Simulation summary

Formula, Symmetry, System, Method, Remark, Result, experimental value
In5Al2Sb7, "Imm2, no. 44", "Sn_Sb center (site 3 of 4), 1 out of 14", PBEsol, -, calculated gap between filled and empty levels 0.000 eV, -
Sc3CuAl2, "P4/mmm, no. 123", "(1 0 1) facet, thickness t = 9.2 Å", HSE06, doubtful: it includes the strain energy of another functional's geometry, surface energy 1.61 J/m2, -
Sc3Ir2Ga3, "P31m, no. 157", "neutral Ir_Sc center, cell size N_atoms = 24", HSE12s, -, density of states within about 0.4 eV of the Fermi level 0.463 states/eV per atom, -
Mo2SSe2Te, "Cm, no. 8", "free-standing 2D crystal, 2L", HISS, doubtful, electron affinity 4.19 eV, -
CaPd2PAs, "I4mm, no. 107", "(1 0 0) facet, thickness t = 6.3 Å", PBEsol, -, work function 4.06 eV, -
Ge7Si5C2, R3m, "neutral C interstitial, 42-atom cell", r2SCAN, -, density of states within about 0.4 eV of the Fermi level 0.153 states/eV per atom, -
L12 TaRh3, -, "(1 1 1) facet, thickness t = 11.1 Å", r2SCAN, -, mean distance to the nearest neighbour 2.639 Å; distance between the film's outermost nuclei 8.841 Å; shortest distance between two atoms 2.615 Å, -
Ti2FePtSb2, "I-42d, no. 122", -, r2SCAN, doubtful, mean electron effective mass 0.68 m_e, -
MoPt6Ni5, "Immm, no. 71", -, PET-OMat-S (machine-learned potential), -, formation energy -0.17 eV/atom, -
NpO2F2, R-3m, -, HISS, -, net magnetic moment 0.20 μB/atom, -
Mo4Se7S, R3m, -, HSE06+D3, -, lattice constant a 6.496 Å; lattice constant c 19.57 Å; density 6.745 g/cm³; mean distance to the nearest neighbour 2.463 Å; mean spacing of the layers 6.525 Å, -
GaAl4B3P8, "Cm, no. 8", -, PBEsol, -, formation energy -0.26 eV/atom, -
SrSi2-type BaSi2, -, -, r2SCAN, -, formation energy -0.43 eV/atom, BaSi2 (Pnma): formation enthalpy = -36.6 kcal/mol (298 K)
PtNb2Se6, C2/m, "neutral O interstitial, 27-atom cell", r2SCAN+D3(BJ), -, density of states within about 0.4 eV of the Fermi level 0.201 states/eV per atom, -
Hf3Ir3GaGe2, "P-62m, no. 189", "(10-10) facet, thickness t = 16.9 Å", r2SCAN, -, surface energy 2.58 J/m2, -
NaZr2VF11, "C2/m, no. 12", -, LC-ωPBE, doubtful, calculated widest gap near the Fermi level 9.030 eV, -
ilmenite-type ZnTiO3, "R-3, no. 148", "Mg_Ti center, 1 out of 8", r2SCAN, -, net spin moment of the cell 2 μB; largest spin moment on one atom 0.217 μB, -
Mn5Ga6, "Immm, no. 71", "(0 0 1) facet, thickness t = 5.9 Å", r2SCAN, -, density of states within about 0.2 eV of the Fermi level 0.528 states/eV per atom; largest spin moment on one atom 3.997 μB, -
CdCo2F6, P-31m, -, PBEsol+DMFT, -, largest lasting moment of a d shell in the paramagnet 2.928 μB; largest instantaneous moment of a d shell 2.940 μB, -
NpAs, "Fm-3m, no. 225", -, OFR2, -, net magnetic moment 1.89 μB/atom, -
LaCr6S8, "R-3, no. 148", -, rVV10, -, density of states within about 0.4 eV of the Fermi level 0.463 states/eV per atom, -
Fe5MnCoNi5, "Cm, no. 8", -, PET-OMat-S (machine-learned potential), -, formation energy 0.00 eV/atom, -
Li8O2BrCl3, "Amm2, no. 38", -, HSE06, -, energy of mixing from Li4OBr2 and Li4OCl2 in the I4/mmm structure 4.057 meV/atom, -
Cs3K2AuAs2, "R-3m, no. 166", "(11-20) facet, thickness t = 11.9 Å", PBEsol, -, ionization energy 2.17 eV, -